Simulation summary

crystal; space group; case; theory; remark; surface energy per unit area [J/m2]
AgAuCuSn(010); P21/m; 9.0 Å thick layer; PET-OMAD-S (machine-learned potential); -; 0.9
CaAuP; P63/mmc; (11-20) surface, 8.5 Å film; GGA-PBEsol; -; 1.0
Ta3GeSi5; C2; (001) surface, 13.2 Å film; SevenNet-l3i5 (machine-learned potential); -; 1.7
Ir2Rh(10-10); P-3m1; 9.3 Å thick layer; r²SCAN; -; 2.9
CaPdZnGa(11-20); R3m; 4.3 Å thick layer; mBEEF; doubtful: it includes the strain energy of another functional's geometry; 0.9
Ag2Zn2TeO6(010); C2/m; 4.6 Å thick layer; MACE-MPA-0 (machine-learned potential); -; 0.5
Pt4Pd4Bi(100); I4/mmm; 12.7 Å thick layer; rev-vdW-DF2; doubtful: it includes the strain energy of another functional's geometry; 2.0
Au3Ag4(010); Immm; 6.1 Å thick layer; HSE; doubtful: it includes the strain energy of another functional's geometry; 1.0
Y2SbTe(11-20); R-3m; 8.6 Å thick layer; r²SCAN; -; 1.0
BaLaFeO4(100); I4mm; 7.5 Å thick layer; GGA-PBEsol; -; 0.9
BaPtAl2(001); Cmcm; 14.6 Å thick layer; GGA-PBEsol; -; 1.1
CaSn2S3(110); I4/mmm; 8.6 Å thick layer; rev-vdW-DF2; doubtful: it includes the strain energy of another functional's geometry; 0.5
TaNb2Si6(001); C222; 19.7 Å thick layer; PET-OMat-S (machine-learned potential); -; 1.8
PtPdZn4(110); C2/m; 13.4 Å thick layer; HSE; doubtful: it includes the strain energy of another functional's geometry; 1.3
YbBr2(010); Pnnm; 10.2 Å thick layer; r²SCAN; -; 0.3
BaPdAg2Ga4; R-3m; (10-10) surface, 5.1 Å film; LDA; doubtful: it includes the strain energy of another functional's geometry; 1.0
TiTa4W5(110); P4/mmm; 9.0 Å thick layer; GGA-PBEsol; -; 3.0
Nb4AlSiC2; P-6m2; (11-20) surface, 7.8 Å film; r²SCAN; -; 2.6
Ta6Nb(10-11); R-3; 8.2 Å thick layer; SevenNet-0 (machine-learned potential); -; 2.6
YCo2Si2(100); I4/mmm; 11.5 Å thick layer; GGA-PBEsol; -; 2.4
Mg5ZnGa6(001); Immm; 19.0 Å thick layer; SevenNet-l3i5 (machine-learned potential); -; 0.4
BeCu; Pm-3m; (110) surface, 20.7 Å film; GGA-PBEsol; -; 2.1
Ir2Co(100); C2/m; 4.7 Å thick layer; BLYP; doubtful: it includes the strain energy of another functional's geometry; 2.2
RhNi2Te6; P-31m; (10-10) surface, 17.5 Å film; LDA; doubtful: it includes the strain energy of another functional's geometry; 0.8